Simulation summary

[r²SCAN] Mn2Co3Si (space group Cmmm), neutral Co vacancy: total magnetic moment difference (cell with one vacancy minus perfect cell) = 1.34 μ_B